Computed values

Q: What does r2SCAN give for a Ga atom (neighbours O at 1.79, 1.82 and 1.85 Å; H at 1.84 Å; nearest metal Ga at 3.29 Å; 1.83 Å from the defect) at an O vacancy holding one H (charge 0; as H on metal; the missing O was bonded to 2 Ga and 1 Zn; nearest metals Ga at 1.8 Å, Ga at 1.8 Å, In at 3.0 Å, Zn at 3.1 Å and Zn at 4.0 Å) in InGaZnO4 (amorphous, low density, 5.24 g/cm³) (remark: a learned potential made the glass; this form is never the stable one in HSE06)?
A: The s-like net spin within the atom's PAW radius is 0.000 electrons, the p contribution to the atom's net spin in its projector augmented-wave (PAW) sphere is 0.006 electrons and the d component of the site-projected spin magnetisation (PAW sphere) is 0.000 electrons.